DFT results

amorphous indium-gallium oxide (3:1 In:Ga), In atom (bonded to 6 O at 2.06 to 2.25 Å), pristine, quenched model 1 by LAK on r2SCAN geometries (remark: such values missed their lab check, which had only other elements; a learned potential made the glass; the sign means little, as η is near 1) → ¹¹⁵In NMR quadrupolar coupling parameter C_Q 171 MHz
amorphous InGaZnO4 with a low mass density of 5.53 g cm⁻³, In atom (with a share of the trapped electrons; neighbours O at 2.16, 2.22, 2.23 and 2.26 Å; nearest metal Zn at 2.95 Å; 2.74 Å from the defect) at interstitial H (charge -1; as a hydroxyl; nearest metals In at 2.6 Å, In at 2.7 Å, In at 2.9 Å, Ga at 3.1 Å and In at 3.3 Å) by DFT-r2SCAN (remark: such values missed their lab check, which had only other elements; a learned potential made the glass; metals trap two of the electrons, and in HSE06 such forms are almost never as stable as charge +1) → ¹¹⁵In NMR quadrupolar coupling parameter C_Q 145 MHz, electric-field-gradient (EFG) asymmetry η 0.66
amorphous indium-zinc oxide (1:1 In:Zn), In atom (with a share of the trapped electrons; neighbours O at 2.21, 2.27, 2.36 and 2.41 Å; nearest metal Zn at 2.82 Å; 1.48 Å from the defect) at an O vacancy (charge 0; the missing O was bonded to 1 In and 3 Zn; nearest metals In at 1.5 Å, Zn at 1.7 Å, Zn at 2.4 Å, Zn at 2.4 Å and In at 3.4 Å) by HSE06 on r2SCAN geometries (remark: such values missed their lab check, which had only other elements; a learned potential made the glass) → ¹¹⁵In NMR quadrupolar coupling parameter C_Q -215 MHz, electric-field-gradient (EFG) asymmetry η 0.36
non-crystalline In–Ga–Zn oxide with [In]:[Ga]:[Zn] = 10:1:1, In atom (neighbours O at 2.08, 2.14, 2.26 and 2.26 Å; H at 1.76 Å; nearest metal In at 3.26 Å; 1.76 Å from the defect) at interstitial H (charge -1; as H on metal; nearest metals In at 1.8 Å, In at 2.1 Å, Ga at 2.9 Å, In at 3.6 Å and In at 3.7 Å) by DFT-r2SCAN (remark: such values missed their lab check, which had only other elements; a learned potential made the glass; usually not the lowest form at this charge) → ¹¹⁵In NMR quadrupolar coupling parameter C_Q -384 MHz, electric-field-gradient (EFG) asymmetry η 0.63
non-crystalline In–Ga–Zn oxide with [In]:[Ga]:[Zn] = 3:1:2, In atom (bonded to 5 O and 1 H; to 6 O without the defect; 2.29 Å from the defect) at an O vacancy holding one H (charge +1; as H on metal; the missing O was bonded to 2 In and 1 Ga; nearest metals In at 2.0 Å, In at 2.4 Å, Ga at 2.4 Å, Ga at 3.2 Å and Zn at 3.5 Å) by HSE06 on r2SCAN geometries (remark: such values missed their lab check, which had only other elements; a learned potential made the glass) → ¹¹⁵In NMR quadrupolar coupling parameter C_Q -250 MHz
non-crystalline In–Ga–Zn oxide with [In]:[Ga]:[Zn] = 1:1:2, In atom (bonded to 6 O at 2.12 to 2.50 Å), pristine, quenched model 4 by LAK on r2SCAN geometries (remark: such values missed their lab check, which had only other elements; a learned potential made the glass) → ¹¹⁵In NMR quadrupolar coupling parameter C_Q 139 MHz
amorphous In-Ga-Zn oxide (In:Ga:Zn = 4:1:1), In atom (bonded to 5 O at 2.07 to 2.17 Å), defect-free, quenched sample 4 by r2SCAN with semicore states (remark: such values missed their lab check, which had only other elements; a learned potential made the glass) → ¹¹⁵In NMR quadrupolar coupling parameter C_Q -219 MHz
amorphous In-Ga-Zn oxide (In:Ga:Zn = 2:2:1), In atom (bonded to 6 O; 3.50 Å from the defect) at interstitial H (charge +1; as a hydroxyl; nearest metals Zn at 2.4 Å, Zn at 2.4 Å, In at 2.7 Å, In at 3.4 Å and Ga at 3.5 Å) by DFT-r2SCAN (remark: such values missed their lab check, which had only other elements; a learned potential made the glass) → ¹¹⁵In NMR quadrupolar coupling parameter C_Q -271 MHz, electric-field-gradient (EFG) asymmetry η 0.63
amorphous In-Ga-Zn oxide (In:Ga:Zn = 2:1:1), In atom (bonded to 6 O; 3.03 Å from the defect) at interstitial H (charge -1; as a hydroxyl; nearest metals Zn at 2.4 Å, Ga at 2.9 Å, In at 2.9 Å, In at 2.9 Å and In at 3.0 Å) by HSE06 on r2SCAN geometries (remark: such values missed their lab check, which had only other elements; a learned potential made the glass; it may ionize in a larger cell; metals trap two of the electrons, and in HSE06 such forms are almost never as stable as charge +1) → ¹¹⁵In NMR quadrupolar coupling parameter C_Q 209 MHz
non-crystalline In–Ga–Zn oxide with [In]:[Ga]:[Zn] = 1:1:4, In atom (bonded to 5 O; 2.47 Å from the defect) at interstitial H (charge +1; as a hydroxyl; nearest metals In at 2.5 Å, Zn at 2.5 Å, Zn at 2.5 Å, Zn at 2.7 Å and In at 2.8 Å) by DFT-r2SCAN (remark: such values missed their lab check, which had only other elements; a learned potential made the glass; includes a lasting rearrangement of the glass) → ¹¹⁵In NMR quadrupolar coupling parameter C_Q 212 MHz, electric-field-gradient (EFG) asymmetry η 0.62
amorphous indium-gallium oxide (2:1 In:Ga), In atom (bonded to 5 O; to 6 O without the defect; 2.71 Å from the defect) at an O vacancy (charge 0; the missing O was bonded to 3 In and 1 Ga; nearest metals In at 1.7 Å, In at 2.0 Å, Ga at 2.2 Å, In at 2.7 Å and Ga at 3.3 Å) by DFT-r2SCAN (remark: such values missed their lab check, which had only other elements; a learned potential made the glass; includes a lasting rearrangement of the glass) → ¹¹⁵In NMR quadrupolar coupling parameter C_Q 250 MHz, electric-field-gradient (EFG) asymmetry η 0.88
amorphous-phase In2O3, In atom (bonded to 6 O at 2.06 to 2.53 Å), pristine, quenched model 4 by r2SCAN with semicore states (remark: such values missed their lab check, which had only other elements; a learned potential made the glass) → ¹¹⁵In NMR quadrupolar coupling parameter C_Q 248 MHz
amorphous In-Ga-Zn oxide (In:Ga:Zn = 3:1:1), In atom (bonded to 6 O at 2.14 to 2.50 Å), defect-free, quenched sample 1 by LAK on r2SCAN geometries (remark: such values missed their lab check, which had only other elements; a learned potential made the glass; the sign means little, as η is near 1) → ¹¹⁵In NMR quadrupolar coupling parameter C_Q 200 MHz
amorphous In-Ga oxide (In:Ga = 1:1), In atom (bonded to 5 O; to 6 O without the defect; 2.52 Å from the defect) at an O vacancy (charge +2; the missing O was bonded to 3 In and 1 Ga; nearest metals Ga at 2.0 Å, In at 2.3 Å, In at 2.5 Å, In at 2.7 Å and In at 3.3 Å) by LAK on r2SCAN geometries (remark: such values missed their lab check, which had only other elements; a learned potential made the glass) → ¹¹⁵In NMR quadrupolar coupling parameter C_Q -105 MHz
amorphous In-Zn oxide (In:Zn = 5:1), In atom (bonded to 6 O at 2.07 to 2.58 Å), defect-free, quenched sample 2 by r2SCAN with semicore states (remark: such values missed their lab check, which had only other elements; a learned potential made the glass) → ¹¹⁵In NMR quadrupolar coupling parameter C_Q 318 MHz
non-crystalline In–Ga–Zn oxide with [In]:[Ga]:[Zn] = 5:1:3, In atom (bonded to 5 O at 2.08 to 2.17 Å), pristine, quenched model 2 by LAK on r2SCAN geometries (remark: such values missed their lab check, which had only other elements; a learned potential made the glass; the sign means little, as η is near 1) → ¹¹⁵In NMR quadrupolar coupling parameter C_Q -214 MHz
non-crystalline In–Ga–Zn oxide with [In]:[Ga]:[Zn] = 1:2:1, In atom (bonded to 5 O; 3.45 Å from the defect) at an O vacancy holding one H (charge +1; as H on metal; the missing O was bonded to 1 In, 2 Ga and 1 Zn; nearest metals Zn at 1.9 Å, In at 2.0 Å, Ga at 2.4 Å, Ga at 2.9 Å and Ga at 3.2 Å) by DFT-r2SCAN (remark: such values missed their lab check, which had only other elements; a learned potential made the glass; includes a lasting rearrangement of the glass) → ¹¹⁵In NMR quadrupolar coupling parameter C_Q 266 MHz, electric-field-gradient (EFG) asymmetry η 0.89
non-crystalline In–Ga–Zn oxide with [In]:[Ga]:[Zn] = 5:1:6, In atom (bonded to 6 O; 2.70 Å from the defect) at an O vacancy holding two H (charge +2; as one H on metal and a hydroxyl; the missing O was bonded to 1 In, 1 Ga and 1 Zn; nearest metals Zn at 1.7 Å, Ga at 2.0 Å, In at 2.8 Å, Zn at 3.3 Å and Zn at 3.3 Å) by DFT-r2SCAN (remark: such values missed their lab check, which had only other elements; a learned potential made the glass) → ¹¹⁵In NMR quadrupolar coupling parameter C_Q -150 MHz, electric-field-gradient (EFG) asymmetry η 0.46
amorphous indium-zinc oxide (1:3 In:Zn), In atom (with a share of the trapped electrons; neighbours O at 2.20, 2.28, 2.29 and 2.31 Å; nearest metal Zn at 2.73 Å; 1.7 Å from the defect) at an O vacancy holding one H (charge -1; as H on metal; the missing O was bonded to 3 In and 1 Zn; nearest metals In at 1.7 Å, Zn at 2.0 Å, Zn at 2.2 Å, Zn at 2.7 Å and Zn at 3.0 Å) by HSE06 on r2SCAN geometries (remark: such values missed their lab check, which had only other elements; a learned potential made the glass; it may ionize in a larger cell; metals trap two of the electrons, and in HSE06 such forms are almost never as stable as charge +1) → ¹¹⁵In NMR quadrupolar coupling parameter C_Q -219 MHz, electric-field-gradient (EFG) asymmetry η 0.53
non-crystalline In–Ga–Zn oxide with [In]:[Ga]:[Zn] = 2:1:3, In atom (bonded to 5 O; 3.60 Å from the defect) at an O vacancy holding one H (charge +1; as H on metal; the missing O was bonded to 1 In, 2 Ga and 1 Zn; nearest metals Ga at 1.8 Å, Zn at 2.0 Å, Ga at 2.3 Å, In at 2.6 Å and In at 3.3 Å) by HSE06 on r2SCAN geometries (remark: such values missed their lab check, which had only other elements; a learned potential made the glass) → ¹¹⁵In NMR quadrupolar coupling parameter C_Q 252 MHz
amorphous indium-zinc oxide (1:2 In:Zn), In atom (bonded to 6 O; 3.08 Å from the defect) at interstitial H (charge -1; as H on metal; nearest metals Zn at 1.6 Å, In at 2.3 Å, In at 2.5 Å, Zn at 2.8 Å and In at 3.1 Å) by DFT-r2SCAN (remark: such values missed their lab check, which had only other elements; a learned potential made the glass; the structure isn't a minimum in HSE06; usually not the lowest form at this charge; includes a lasting rearrangement of the glass) → ¹¹⁵In NMR quadrupolar coupling parameter C_Q -173 MHz, electric-field-gradient (EFG) asymmetry η 0.81
non-crystalline In–Ga–Zn oxide with [In]:[Ga]:[Zn] = 2:1:2, In atom (bonded to 4 O; to 5 O without the defect; 2.42 Å from the defect) at an O vacancy (charge 0; the missing O was bonded to 3 In and 1 Ga; nearest metals Ga at 1.6 Å, In at 1.9 Å, In at 2.4 Å, In at 2.4 Å and Ga at 3.5 Å) by DFT-r2SCAN (remark: such values missed their lab check, which had only other elements; a learned potential made the glass) → ¹¹⁵In NMR quadrupolar coupling parameter C_Q -241 MHz, electric-field-gradient (EFG) asymmetry η 0.87